We ran GGA-PBE on the (010) surface of Ga2Al2N3As in Cm (8.4 Å film) and found that its mean distance to the nearest neighbour is 1.957 Å, its distance between the film's outermost nuclei is 8.368 Å and its shortest distance between two atoms is 1.803 Å.